HSE06 gives the (112̄0) surface of SrAuAg₂ (space group R3m, no. 160) (film thickness 9.3 Å) (remark: doubtful: it includes the strain energy of another functional's geometry) a surface energy per unit area of 0.7 J/m2.
WC predicts that the (010) surface of Ag₃Cd₂BiO₆ (space group C2/m, no. 12) (film thickness 5.1 Å) has a surface energy per unit area of 0.7 J/m2.
r2SCAN+rVV10 predicts that the (001) surface of MnFeB₃ (space group Cmcm, no. 63) (film thickness 10.3 Å) (remark: doubtful: it includes the strain energy of another functional's geometry) has a surface energy per unit area of 2.9 J/m2.
PBEsol predicts that the (001) surface of scheelite-type LiBiF₄ (film thickness 8.4 Å) has a surface energy per unit area of 0.6 J/m2.
r2SCAN gives the (110) surface of InAl₅ (space group P4/mmm, no. 123) (film thickness 6.3 Å) a surface energy per unit area of 0.8 J/m2.
r2SCAN+SOC predicts that the (001) surface of ZrMoGe (space group Pnma) (12.4 Å film) (remark: doubtful: it includes the strain energy of another functional's geometry) has a surface energy per unit area of 2.3 J/m2.
SevenNet-0 (machine-learned potential) predicts that the (112̄0) surface of BeZn₃S₂Se₂ (space group R3m, no. 160) (film thickness 5.7 Å) has a surface energy per unit area of 0.4 J/m2.
PET-OMAD-S (machine-learned potential) gives the (110) surface of ZnSiSb₂ (space group I4̄2d, no. 122) (film thickness 10.7 Å) a surface energy per unit area of 0.6 J/m2.
WC gives the (010) surface of TiSiGe (space group Fdd2, no. 43) (film thickness 10.8 Å) (remark: doubtful: it includes the strain energy of another functional's geometry) a surface energy per unit area of 2.0 J/m2.
rev-vdW-DF2 gives the (100) surface of AgSbS (space group Pnma, no. 62) (film thickness 18.5 Å) (remark: doubtful: it includes the strain energy of another functional's geometry) a surface energy per unit area of 0.3 J/m2.
r2SCAN predicts that the (010) surface of KMnF₄ (space group P2₁/c, no. 14) (film thickness 11.5 Å) has a surface energy per unit area of 0.4 J/m2.
PBEsol predicts that the (11-20) surface of GaAl2As3 (space group P3m1) (8.0 Å film) has a surface energy per unit area of 0.8 J/m2.
PBEsol gives the (110) surface of Ca₃Al₂Ge₄ (space group C2/m, no. 12) (film thickness 15.4 Å) a surface energy per unit area of 0.9 J/m2.
PBEsol predicts that the (112̄0) surface of HgZn₄SeTe₄ (space group R3m, no. 160) (film thickness 8.6 Å) has a surface energy per unit area of 0.2 J/m2.
r2SCAN gives the (100) surface of SrPtGa₃ (space group Cmcm, no. 63) (film thickness 6.3 Å) a surface energy per unit area of 1.1 J/m2.
PBEsol predicts that the (100) surface of CoPd₂ (space group C2/m, no. 12) (film thickness 14.5 Å) has a surface energy per unit area of 2.1 J/m2.
WC gives the (110) surface of WNi₂ (space group Immm, no. 71) (film thickness 8.5 Å) (remark: doubtful: it includes the strain energy of another functional's geometry) a surface energy per unit area of 2.9 J/m2.
PBEsol predicts that the (001) surface of scheelite-type ScVO₄ (space group I4₁/a, no. 88) (film thickness 7.9 Å) has a surface energy per unit area of 0.6 J/m2.
HSE06 gives the (001) surface of Sc₅Co₂ (space group C2/c, no. 15) (film thickness 9.5 Å) (remark: doubtful: it includes the strain energy of another functional's geometry) a surface energy per unit area of 1.4 J/m2.
rSCAN gives the (001) surface of TiSi2-type RuAl₂ (film thickness 6.6 Å) (remark: doubtful: it includes the strain energy of another functional's geometry) a surface energy per unit area of 2.0 J/m2.
r2SCAN gives the (100) surface of LaNiAgSi₂ (space group P4/nmm, no. 129) (film thickness 8.3 Å) a surface energy per unit area of 1.5 J/m2.
r2SCAN gives the (10-10) surface of BaMgAu (space group P-62m) (21.0 Å film) a surface energy per unit area of 0.6 J/m2.
r2SCAN+D3(BJ) gives the (100) surface of W2IrRh (space group I4/mmm) (7.7 Å film) a surface energy per unit area of 4.0 J/m2.
mBEEF gives the (112̄0) surface of SrRuOsO₆ (space group P312, no. 149) (film thickness 5.3 Å) (remark: doubtful: it includes the strain energy of another functional's geometry) a surface energy per unit area of 0.7 J/m2.